We ran rigid-ion Morse (force field) on Ca2TiSnO6 (space group P4/mmm) and found that its lowest q = 0 optical phonon frequency ν_opt (minus sign if imaginary) is 72.55 cm-1.